With SevenNet-0 (machine-learned potential), we obtain for K3SbNb2O9 in P4/mmm a lowest optical phonon at the zone centre (negative if imaginary) of -192.8 cm⁻¹.

With HSE06@PBE, we obtain for SnGeSi8C10 in Pm (+5.4% shear strain between [001] and [010]) a calculated smallest direct gap of 2.016 eV.

With r2SCAN+D3(BJ), we obtain for Pt2SnTe6 in P-3m1 (-3% uniaxial strain along [1-100]) a density of states within about 0.2 eV of the Fermi level of 0.417 states/eV per atom.

Calculations on fluorite-type SnO2 in Fm-3m with DFT-PBEsol yield a shear modulus (Hill average) of 63.06 GPa, a Young's modulus (Hill average) of 171.8 GPa, an elastic constant C11 of 507.3 GPa, an elastic constant C12 of 59.16 GPa and an elastic constant C44 of 16.67 GPa. Measurements on SnO2 (P42/mnm) find a Young's modulus of 263 GPa (298 K). Measurements on SnO2 (cassiterite (rutile structure), P42/mnm) find a shear modulus of 101.8 GPa (298 K, isotropic average).